DFT results

Formula  Space group  Case  Method  Remark  Result
ordered Cs₀.₅Li₀.₅H  Pmna, orthorhombic  -  r2SCAN meta-GGA  -  theoretical E_gap 2.8 eV
GdAl₄  Imma, orthorhombic  -  r2SCAN meta-GGA  -  net magnetization 0.0 Bohr magnetons per atom
Cs₃Ir₄Sn₄  I4̄3m, cubic  -  r²SCAN+rVV10  -  net magnetization 0.0 Bohr magnetons per atom
Pt₂InSn₂  P6₃/mmc, hexagonal  (0001) facet  RPBE  on (0001), nearest to Pt and Sn  RPBE dissociative adsorption energy of CH₄ (adjacent fragments) 0.86 eV
AcOBr  P4/nmm, tetragonal  (001) facet  r²SCAN+rVV10  -  valence band maximum below the vacuum level 7.2 eV
NdNiSn₂  Cmcm, orthorhombic  (131) facet  RPBE  -  RPBE adsorption energy of H -0.04 eV; adsorption energy of CH₃ calculated with the RPBE functional 0.92 eV; ΔE_H* − ΔE_CH₃* from RPBE -0.96 eV
Ti2Mo5S13  P63/m  -  r2SCAN meta-GGA  -  mass per unit volume 4.57 g cm⁻³; formation energy with respect to competing phases 69 meV atom⁻¹; cohesive energy per atom 4.87 eV/atom; D(E_F) 0.29 per eV per atom
Si: silicon with 2 As added and 3 Si removed, structure e3ff12  -  -  Ours   (PBEsol)  -  energy relative to the initial configuration 0.00 eV